formula	system	theory	remark	result
clean (110) surface of molybdenum	C atom (bonded to 3 H and Hf, and to 3 Mo of the surface) of intact adsorbed HfCp2Me2, θ = 0.89 nm⁻²	PBEsol ΔSCF on r2SCAN+rVV10 geometries	its lab check passed, but had no case like this; partly dissociated, with a bond stretched by over 18%; at best metastable, as a reacted form is lower	EB(C 1s) (EF = 0, calibrated to one experimental line) 285.00 eV
Ir(111) surface with a 1/4 ML (2×2) oxygen overlayer in fcc hollow sites	C atom (bonded to 3 H and C; 3.7 Å above the adsorbate-free surface's top heavy atom) of intact adsorbed Ru(EtCp)2, θ = 0.98 nm⁻²	r2SCAN ΔSCF on r2SCAN+rVV10 geometries	its lab check passed, but had no case like this; partly dissociated, with a bond stretched by over 18%; the hole is probably overscreened in this small cell	EB(C 1s) (EF = 0, calibrated to one experimental line) 285.34 eV
clean (0001) surface of ruthenium	C atom (in CH3S; bonded to 3 H and S) of reacted MeSH (split into CH3S (on Ru) and H (on Ru)), θ = 0.99 nm⁻²	RPBE ΔSCF on r2SCAN+rVV10 geometries	its lab check passed, but had no case like this; other products may be lower	EB(C 1s) (EF = 0, calibrated to one experimental line) 284.89 eV
TiN(111) covered by 2/3 ML O + 1/3 ML OH, both on the N sites that continue the bulk lattice	C atom (bonded to 3 F and C; one of 2 alike) of intact adsorbed hexafluoroacetylacetone (enol), θ = 1.08 nm⁻²	PBEsol ΔSCF on r2SCAN+rVV10 geometries	its lab check passed, but had no case like this; an idealized termination; a bond of the surface opens	EB(C 1s) (EF = 0, calibrated to one experimental line) 291.62 eV
Si(100)-(2×1), with one H on each dimer atom	C atom (in C13H17HfO; bonded to H, 2 C and Hf; one of 8 alike) of the adsorbed product of the step Si-H* + Hf(MeCp)2Me(OMe) → Si-Hf(MeCp)2(OMe)* + CH4, coverage 0.85 per nm²	HSE06 ΔSCF on r2SCAN+rVV10 geometries	its lab check passed, but had no case like this; the product may have lower forms	C 1s core-level binding energy (CLBE, from the surface's pre-adsorption vacuum level, aligned to one measured peak) 289.58 eV
α-cristobalite SiO2(101) surface with 4.9 single silanol groups per nm²	C atom (in C3H9OSi; bonded to 3 H and Si; one of 2 alike) of the adsorbed product of the step O-SiMe3* + H2O2 → O-SiMe2(OMe)* + H2O (earlier: SiMe3(NMe2) binds at O-H and loses NMe2 as HNMe2), θ = 0.61 nm⁻²	PBEsol ΔSCF on r2SCAN+rVV10 geometries	its lab check passed, but had no case like this; the product may have lower forms	C 1s core-level binding energy (CLBE, from the surface's pre-adsorption vacuum level, aligned to one measured peak) 289.90 eV
gaseous N-methylmethanimine (MeNCH2)	C atom (bonded to 3 H and N), gas phase, single molecule	PBEsol ΔSCF on r2SCAN+rVV10 geometries	-	vacuum-referenced C 1s core-level binding energy calibrated against one experimental peak 291.62 eV; C 1s CLS relative to C coordinated to 4 H in an isolated CH4 molecule 0.78 eV
bare RuAl(110) surface	C atom (in CF; bonded to F, and to Ru of the surface) of reacted CF3 (split into CF (on Ru) and 2 × F (on Al and Ru)), θ = 1.00 nm⁻²	RPBE ΔSCF on r2SCAN+rVV10 geometries	its lab check passed, but had no case like this; other products may be lower	EB(C 1s) (EF = 0, calibrated to one experimental line) 285.83 eV
bare MgO(100)	C atom (bonded to 3 H and C; one of 4 alike) of intact adsorbed SiH3(NiPr2), coverage 0.71 per nm²	r2SCAN ΔSCF on r2SCAN+rVV10 geometries	its lab check passed, but had no case like this	C 1s core-level binding energy (CLBE, from the surface's pre-adsorption vacuum level, aligned to one measured peak) 289.17 eV
hydroxylated (0001) surface of α-Al2O3 with a bridging OH density of 15.3 nm⁻²	C atom (in C2H5S; bonded to 2 H, C and S) of the adsorbed product of the step OH* + EtSH → SEt* + H2O, θ = 0.73 nm⁻²	r2SCAN ΔSCF on r2SCAN+rVV10 geometries	its lab check passed, but had no case like this; the product may have lower forms	C 1s core-level binding energy (CLBE, from the surface's pre-adsorption vacuum level, aligned to one measured peak) 289.19 eV
clean (111) surface of copper	C atom (bonded to 2 H, O and C) of intact adsorbed BuOH, θ = 1.14 nm⁻²	r2SCAN ΔSCF on r2SCAN+rVV10 geometries	its lab check passed, but had no case like this	EB(C 1s) (EF = 0, calibrated to one experimental line) 286.51 eV
gaseous tetraethoxohafnium (Hf(OEt)4)	C atom (bonded to 3 H and C; one of 4 alike), gas phase, single molecule	PBEsol ΔSCF on r2SCAN+rVV10 geometries	its lab check passed, but lacked some of these elements	vacuum-referenced C 1s core-level binding energy calibrated against one experimental peak 290.36 eV; C 1s CLS relative to C coordinated to 4 H in an isolated CH4 molecule -0.48 eV